{"formula": "InSb", "case": "film, in (110) orientation,, about 11 Å thick, with phosphorus in place of the outermost antimony", "xc": "r2SCAN meta-GGA", "computed bandgap energy [eV]": 0.6}
{"formula": "PbF2", "sg": "P212121", "case": "(001) surface, 4.0 Å film", "xc": "HSEsol", "conduction band minimum below the vacuum level [eV]": 1.3}
{"formula": "simple cubic Ge", "sg": "Pm-3m", "case": "Si on a lattice site (Si(Ge)), 1-in-32 replacement", "xc": "r2SCAN meta-GGA", "ΔE_sub [eV]": 0.5}
{"formula": "trigonal AsGa3InP3", "sg": "P3m1", "case": "neutral antisite P on the As sublattice (P(As)), 32-atom supercell, referenced to the pure elements", "xc": "PET-OMAD-S (machine-learned potential)", "formation enthalpy [eV]": -0.2}
{"formula": "(0001) hcp Ru surface", "sg": "P63/mmc", "case": "film thickness 12.9 Å", "xc": "DFT (PBEsol)", "remark": "doubtful: it includes the strain energy of another functional's geometry", "surface formation energy [J m⁻²]": 3.0}
{"formula": "rock-salt SnAs", "sg": "Fm-3m", "xc": "r2SCAN meta-GGA", "density of states within about 0.4 eV of the Fermi energy [states/eV per atom]": 0.337, "modulus of rigidity (Hill average) [GPa]": 36.36, "Young's modulus E in the Hill approximation [GPa]": 93.45, "elastic stiffness constant C11 [GPa]": 151.7, "elastic stiffness constant C12 [GPa]": 32.85, "elastic stiffness constant C44 [GPa]": 25.88}
{"formula": "(110) body-centered cubic Nb surface", "case": "film thickness 14.0 Å", "measured": "Nb (Im-3m): mean surface energy = 2.1 J/m² (high temperature, printed temperature unit doubtful)", "xc": "WC", "remark": "doubtful: it includes the strain energy of another functional's geometry", "surface formation energy [J m⁻²]": 2.4}
{"formula": "AlInP2", "case": "film, in (11-20) orientation,, around 8 Å thick, {110} surface in the parent cubic setting, substitutional Sb on the outermost P sites", "xc": "HSE03", "computed bandgap energy [eV]": 1.8}